At the r2SCAN+rVV10 level, an N atom (in F5H5HfN3W; bonded to W and Hf; accepting an H bond from N) of the adsorbed product of the step Hf-N-H* + WF6 → Hf-N-WF5* + HF (earlier: HfCl4 binds at N-H and loses Cl as HCl, then NH3 replaces the grafted group's Cl with NH2, releasing HCl (three times)) on (0001) face of beta-Si₃N₄ bearing 6.0 NH₂ and 6.0 NH species per square nanometre (adsorbate coverage of 0.67 per nm²) (remark: the product may have lower forms) shows a nitrogen–tungsten bond length of 1.75 Å, a nitrogen–hafnium bond length of 2.19 Å, a H-bond distance as acceptor, measured to the H on the donor N of 1.90 Å and a vertical distance above the highest heavy atom of the adsorbate-free surface of 1.1 Å.